Calculated properties

MACE-MPA-0 (machine-learned potential) predicts that monoclinic Al6GaScN8 [C2/m, no. 12] has a polycrystalline shear modulus in the Voigt-Reuss-Hill approximation of 151.8 GPa, an aggregate Young's modulus Y (VRH) of 373.0 GPa, an isotropic Poisson ratio (VRH) of 0.229, a longitudinal acoustic velocity (polycrystalline average) of 9.846 km/s, a S-wave velocity of the polycrystalline material of 5.838 km/s and a θ_D from elastic constants of 923.4 K.
CHGNet 0.3.0+D3(BJ) (machine-learned potential) gives MnO2 [Fd-3m] (-1.5% biaxial strain in the (001) plane) a ΔE vs. the undeformed cell of 1.703 meV per atom and an average in-plane stress (σ_xx + σ_yy)/2 (tensile > 0) of -1.583 GPa.
revPBE gives hexagonal HfZrN2 [P-6m2, no. 187] a N(E) within ~0.2 eV of E_F of 0.257 states/eV per atom.
r²SCAN0 predicts that monoclinic GeSiN2O [P2_1, no. 4] has a calculated band-gap energy of 6.27 eV.